Calculated properties

amorphous phase of In-Ga-Zn-O with 2:1:3 cation stoichiometry, Zn atom (bonded to 4 O; 2.92 Å from the defect) at an O vacancy holding one H (charge +1; as H on metal; the missing O was bonded to 2 In, 1 Ga and 1 Zn; nearest metals Ga at 1.7 Å, In at 2.2 Å, In at 2.5 Å, Zn at 2.5 Å and Ga at 3.2 Å) by r2SCAN (remark: not checked against measurements; a learned potential made the glass; without the cell's charged background, about 0.2 eV higher per unit of positive charge; with the core hole its sign may differ) => initial-state Zn 1s core-level binding energy shift relative to the Zn average in the defect-free film 0.35 eV, Zn 1s BE shift (initial state only, same atom, defective minus pristine) 0.05 eV
gallium zinc oxide (amorphous, 1 Ga per 5 Zn), Zn atom (bonded to 4 O; to 5 O without the defect; 3.94 Å from the defect) at an O vacancy holding one H (charge +1; as H on metal; the missing O was bonded to 2 Ga and 1 Zn; nearest metals Ga at 1.7 Å, Zn at 2.0 Å, Ga at 2.9 Å, Zn at 3.1 Å and Ga at 3.4 Å) by r2SCAN (remark: not checked against measurements; a learned potential made the glass; without the cell's charged background, about 0.2 eV higher per unit of positive charge; with the core hole its sign may differ) => initial-state Zn 1s core-level binding energy shift relative to the Zn average in the defect-free film -0.01 eV, Zn 1s BE shift (initial state only, same atom, defective minus pristine) 0.12 eV
amorphous In-Zn oxide (In:Zn = 1:1), Zn atom (bonded to 5 O; 2.66 Å from the defect) at an O vacancy (charge 0; the missing O was bonded to 2 In and 2 Zn; nearest metals In at 1.4 Å, Zn at 1.7 Å, In at 2.6 Å, Zn at 2.7 Å and Zn at 3.0 Å) by r2SCAN (remark: not checked against measurements; a learned potential made the glass; it may ionize in a larger cell; with the core hole its sign may differ) => initial-state Zn 1s core-level binding energy shift relative to the Zn average in the defect-free film -0.05 eV, Zn 1s BE shift (initial state only, same atom, defective minus pristine) 0.03 eV
indium zinc oxide (amorphous, 2 In per 1 Zn), Zn atom (bonded to 4 O; 3.72 Å from the defect) at interstitial H (charge -1; as H on metal; nearest metals Zn at 1.6 Å, Zn at 2.4 Å, In at 2.7 Å, In at 3.3 Å and In at 3.4 Å) by r2SCAN (remark: not checked against measurements; a learned potential made the glass; usually not the lowest form at this charge; without the cell's charged background, about 0.2 eV higher per unit of positive charge; with the core hole its sign may differ) => initial-state Zn 1s core-level binding energy shift relative to the Zn average in the defect-free film -0.06 eV, Zn 1s BE shift (initial state only, same atom, defective minus pristine) -0.32 eV
gallium zinc oxide (amorphous, 1 Ga per 2 Zn), Zn atom (with a share of the trapped electrons; neighbours O at 1.94, 2.02 and 2.20 Å; nearest metal Ga at 2.60 Å; 1.49 Å from the defect) at an O vacancy (charge 0; the missing O was bonded to 1 Ga and 3 Zn; nearest metals Zn at 1.5 Å, Ga at 1.7 Å, Zn at 2.2 Å, Zn at 2.2 Å and Zn at 3.3 Å) by r2SCAN (remark: not checked against measurements; a learned potential made the glass; with the core hole its sign may differ) => initial-state Zn 1s core-level binding energy shift relative to the Zn average in the defect-free film 0.62 eV, Zn 1s BE shift (initial state only, same atom, defective minus pristine) 0.97 eV
amorphous In-Zn oxide (In:Zn = 1:2), Zn atom (bonded to 4 O; to 5 O without the defect; 3.95 Å from the defect) at an O vacancy holding one H (charge -1; as H on metal; the missing O was bonded to 2 In and 2 Zn; nearest metals Zn at 1.9 Å, In at 2.1 Å, Zn at 2.4 Å, In at 2.5 Å and Zn at 2.9 Å) by r2SCAN (remark: not checked against measurements; a learned potential made the glass; it may ionize in a larger cell; metals trap two of the electrons, and in HSE06 such forms are almost never as stable as charge +1; includes a lasting rearrangement of the glass; without the cell's charged background, about 0.2 eV higher per unit of positive charge; with the core hole its sign may differ) => initial-state Zn 1s core-level binding energy shift relative to the Zn average in the defect-free film -0.28 eV, Zn 1s BE shift (initial state only, same atom, defective minus pristine) -0.04 eV
amorphous In-Ga-Zn oxide (In:Ga:Zn = 1:1:2), Zn atom (neighbours O at 1.84, 1.85 and 1.99 Å; nearest metal Ga at 2.96 Å; 2.58 Å from the defect) at an O vacancy (charge +2; the missing O was bonded to 2 Ga and 1 Zn; nearest metals Zn at 2.6 Å, Ga at 2.9 Å, Ga at 3.0 Å, Zn at 3.1 Å and Zn at 3.2 Å) by r2SCAN (remark: not checked against measurements; a learned potential made the glass; includes a lasting rearrangement of the glass; without the cell's charged background, about 0.2 eV higher per unit of positive charge; with the core hole its sign may differ) => initial-state Zn 1s core-level binding energy shift relative to the Zn average in the defect-free film 0.80 eV, Zn 1s BE shift (initial state only, same atom, defective minus pristine) 1.24 eV
amorphous phase of In-Ga-Zn-O with 1:3:6 cation stoichiometry, Zn atom (bonded to 4 O; 3.62 Å from the defect) at an O vacancy (charge +2; the missing O was bonded to 1 Ga and 3 Zn; nearest metals Zn at 2.0 Å, Zn at 2.5 Å, Zn at 2.8 Å, Zn at 2.8 Å and Ga at 3.0 Å) by r2SCAN (remark: not checked against measurements; a learned potential made the glass; includes a lasting rearrangement of the glass; without the cell's charged background, about 0.2 eV higher per unit of positive charge; with the core hole its sign may differ) => initial-state Zn 1s core-level binding energy shift relative to the Zn average in the defect-free film 0.15 eV, Zn 1s BE shift (initial state only, same atom, defective minus pristine) 0.09 eV
indium zinc oxide (amorphous, 1 In per 5 Zn), Zn atom (bonded to 4 O; 3.42 Å from the defect) at interstitial H (charge -1; as H on metal; nearest metals Zn at 1.7 Å, In at 1.9 Å, In at 2.8 Å, Zn at 2.8 Å and Zn at 2.9 Å) by r2SCAN (remark: not checked against measurements; a learned potential made the glass; usually not the lowest form at this charge; without the cell's charged background, about 0.2 eV higher per unit of positive charge; with the core hole its sign may differ) => initial-state Zn 1s core-level binding energy shift relative to the Zn average in the defect-free film -0.41 eV, Zn 1s BE shift (initial state only, same atom, defective minus pristine) 0.00 eV
gallium zinc oxide (amorphous, 1 Ga per 1 Zn), Zn atom (neighbours O at 1.85, 1.92 and 1.95 Å; nearest metal Ga at 2.64 Å; 2.34 Å from the defect) at an O vacancy (charge +2; the missing O was bonded to 1 Ga and 3 Zn; nearest metals Ga at 2.1 Å, Zn at 2.2 Å, Zn at 2.3 Å, Zn at 2.4 Å and Zn at 3.7 Å) by r2SCAN (remark: not checked against measurements; a learned potential made the glass; without the cell's charged background, about 0.2 eV higher per unit of positive charge; with the core hole its sign may differ) => initial-state Zn 1s core-level binding energy shift relative to the Zn average in the defect-free film 1.64 eV, Zn 1s BE shift (initial state only, same atom, defective minus pristine) 1.34 eV
amorphous Ga-Zn oxide (Ga:Zn = 2:1), Zn atom (bonded to 4 O; 3.27 Å from the defect) at an O vacancy (charge 0; the missing O was bonded to 3 Ga; nearest metals Ga at 1.4 Å, Ga at 2.2 Å, Ga at 2.8 Å, Zn at 3.3 Å and Ga at 3.3 Å) by r2SCAN (remark: not checked against measurements; a learned potential made the glass; with the core hole its sign may differ) => initial-state Zn 1s core-level binding energy shift relative to the Zn average in the defect-free film 0.09 eV, Zn 1s BE shift (initial state only, same atom, defective minus pristine) 0.03 eV
amorphous phase of In-Ga-Zn-O with 1:1:4 cation stoichiometry, Zn atom (bonded to 4 O; 2.61 Å from the defect) at an O vacancy (charge +2; the missing O was bonded to 1 In and 2 Zn; nearest metals Zn at 1.9 Å, Zn at 2.2 Å, Zn at 2.6 Å, In at 3.0 Å and In at 3.4 Å) by r2SCAN (remark: not checked against measurements; a learned potential made the glass; without the cell's charged background, about 0.2 eV higher per unit of positive charge; with the core hole its sign may differ) => initial-state Zn 1s core-level binding energy shift relative to the Zn average in the defect-free film -0.21 eV, Zn 1s BE shift (initial state only, same atom, defective minus pristine) -0.24 eV
amorphous phase of In-Ga-Zn-O with 3:1:1 cation stoichiometry, Zn atom (bonded to 4 O; 2.93 Å from the defect) at an O vacancy (charge +2; the missing O was bonded to 2 In and 2 Zn; nearest metals In at 2.0 Å, In at 2.2 Å, Zn at 2.6 Å, Zn at 2.9 Å and Zn at 3.1 Å) by r2SCAN (remark: not checked against measurements; a learned potential made the glass; includes a lasting rearrangement of the glass; without the cell's charged background, about 0.2 eV higher per unit of positive charge; with the core hole its sign may differ) => initial-state Zn 1s core-level binding energy shift relative to the Zn average in the defect-free film -0.20 eV, Zn 1s BE shift (initial state only, same atom, defective minus pristine) 0.09 eV
amorphous phase of InGaZnO4 (270 K/ps quench), Zn atom (bonded to 4 O; 2.54 Å from the defect) at interstitial H (charge +1; as a hydroxyl; nearest metals Ga at 2.4 Å, Zn at 2.5 Å, Ga at 3.2 Å, Ga at 3.3 Å and In at 3.4 Å) by r2SCAN (remark: not checked against measurements; a learned potential made the glass; without the cell's charged background, about 0.2 eV higher per unit of positive charge; with the core hole its sign may differ) => initial-state Zn 1s core-level binding energy shift relative to the Zn average in the defect-free film 0.49 eV, Zn 1s BE shift (initial state only, same atom, defective minus pristine) 0.08 eV
indium zinc oxide (amorphous, 1 In per 3 Zn), Zn atom (bonded to 4 O; 2.48 Å from the defect) at an O vacancy (charge +2; the missing O was bonded to 1 In and 3 Zn; nearest metals Zn at 2.3 Å, Zn at 2.3 Å, Zn at 2.5 Å, In at 2.5 Å and Zn at 3.1 Å) by r2SCAN (remark: not checked against measurements; a learned potential made the glass; includes a lasting rearrangement of the glass; without the cell's charged background, about 0.2 eV higher per unit of positive charge; with the core hole its sign may differ) => initial-state Zn 1s core-level binding energy shift relative to the Zn average in the defect-free film 0.34 eV, Zn 1s BE shift (initial state only, same atom, defective minus pristine) 0.36 eV
amorphous phase of In-Ga-Zn-O with 1:4:1 cation stoichiometry, Zn atom (neighbours O at 1.93, 1.99, 2.14 and 2.32 Å; H at 1.65 Å; nearest metal Zn at 2.65 Å; 1.65 Å from the defect) at interstitial H (charge -1; as H on metal; nearest metals Zn at 1.7 Å, Zn at 1.7 Å, Ga at 2.6 Å, Ga at 3.1 Å and In at 3.3 Å) by r2SCAN (remark: not checked against measurements; a learned potential made the glass; usually not the lowest form at this charge; without the cell's charged background, about 0.2 eV higher per unit of positive charge; with the core hole its sign may differ) => initial-state Zn 1s core-level binding energy shift relative to the Zn average in the defect-free film 0.36 eV, Zn 1s BE shift (initial state only, same atom, defective minus pristine) 0.20 eV
amorphous phase of In-Ga-Zn-O with 5:1:6 cation stoichiometry, Zn atom (bonded to 4 O; 2.50 Å from the defect) at interstitial H (charge +1; as a hydroxyl; nearest metals Zn at 2.2 Å, In at 2.5 Å, Zn at 2.5 Å, In at 2.5 Å and In at 2.6 Å) by r2SCAN (remark: not checked against measurements; a learned potential made the glass; without the cell's charged background, about 0.2 eV higher per unit of positive charge; with the core hole its sign may differ) => initial-state Zn 1s core-level binding energy shift relative to the Zn average in the defect-free film 0.02 eV, Zn 1s BE shift (initial state only, same atom, defective minus pristine) 0.08 eV
amorphous phase of In-Ga-Zn-O with 2:1:2 cation stoichiometry, Zn atom (bonded to 4 O; 2.34 Å from the defect) at interstitial H (charge -1; as a hydroxyl; nearest metals Zn at 2.3 Å, Zn at 2.4 Å, In at 2.4 Å, Zn at 2.5 Å and Ga at 3.3 Å) by r2SCAN (remark: not checked against measurements; a learned potential made the glass; it may ionize in a larger cell; metals trap two of the electrons, and in HSE06 such forms are almost never as stable as charge +1; without the cell's charged background, about 0.2 eV higher per unit of positive charge; with the core hole its sign may differ) => initial-state Zn 1s core-level binding energy shift relative to the Zn average in the defect-free film -0.08 eV, Zn 1s BE shift (initial state only, same atom, defective minus pristine) -0.26 eV